First-principles data

With r2SCAN+SOC, we obtain for a substitutional La impurity at the Ca site (La_Ca) in Ca2Pt3CuGa4 [P-4m2, #115] (1 out of 8) a density of states within about 0.4 eV of the Fermi level of 0.464 states/eV per atom.
Calculations on SnSi5 [P3m1, #156] with PBEsol yield a density of states within about 0.4 eV of the Fermi level of 0.109 states/eV per atom.
With optB88-vdW, we obtain for RuCoNiCu2Al5 [Amm2, #38] a density of states within about 0.4 eV of the Fermi level of 0.329 states/eV per atom and a largest spin moment on one atom of 0.118 μB.
Calculations on a substitutional As impurity at the N site (As_N) (site 2 of 2) in MgSc3N [P1, #1] (1 out of 6) with HSE06 yield a density of states within about 0.4 eV of the Fermi level of 0.608 states/eV per atom.
With PBEsol, we obtain for a substitutional Ag impurity at the vanadium site (Ag_V) in VIr3 [Pm-3m, #221] (1 out of 8) a density of states within about 0.4 eV of the Fermi level of 0.697 states/eV per atom.
Calculations on a substitutional Zr impurity at the vanadium site (Zr_V) in Sc2VAlO6 [R3, #146] (1 out of 4) with PBEsol yield a density of states within about 0.4 eV of the Fermi level of 0.280 states/eV per atom, a spin polarisation near the Fermi level of 99.99 %, a net spin moment of the cell of 7 μB and a largest spin moment on one atom of 1.675 μB.
Calculations on CuSnO3 (copper stannate) [Pmma, #51] with PBEsol+SOC yield a density of states within about 0.4 eV of the Fermi level of 0.435 states/eV per atom, a largest spin moment on one atom of 0.576 μB and a largest orbital moment on one atom, in size of 0.064 μB.
Calculations on Ni substituting for Co in Hf3Co2Zn3 [P31m] (1 in 6) with MS1 yield a density of states within about 0.4 eV of the Fermi level of 0.651 states/eV per atom.